Calculated properties

| compound | symmetry | case | theory | remark | total net spin on arsenic atoms [electrons] | total net spin on gallium atoms [electrons] | total net spin on oxygen atoms [electrons] | total net spin on tin atoms [electrons] |
|---|---|---|---|---|---|---|---|---|
| zinc-blende GaAs | F-43m | O on As's site next to Sn on Ga's site, charge +1, spin 1/2, about C3v symmetry | HSE06 | this charge is never the stable one | 0.38 | 0.12 | 0.10 | 0.39 |